1. WMo2S3Se3 (space group Cm), 2D sheet, 1 layer: LAK (remark: doubtful) CBM depth below vacuum 3.84 eV
2. C15 HfZn2 (space group Fd-3m), neutral hafnium vacancy, 24-atom cell: rev-vdW-DF2 (remark: doubtful) N(E) within ~0.4 eV of E_F 0.711 states/eV per atom